Formula  Space group  Theory  Near-Fermi-level density of states (DOS, window half-width ≈ 0.2 eV) [states/eV per atom]
rhombohedral C2GeSc4  R3m  r2SCAN+rVV10  0.716